monoclinic hafnia (space group P2_1/c, No. 14), O-site N complexed with Hf-site Ba (NO–BaHf), charge +2, spin 1/2, on the O site with 3 Hf at a mean 2.08 Å, about C1 symmetry, nucleus: Hf with 7 O at 2.06 to 2.23 Å and 1 N at 2.67 Å, 2.67 Å from the atom with the most spin / HSE06 hybrid DFT (remark: the isotropic part lacks core polarization) / ¹⁷⁷Hf Fermi contact hyperfine interaction 9.53 MHz / dipolar ¹⁷⁷Hf hyperfine coupling constant T (A∥ = a_iso + 2T) 2.17 MHz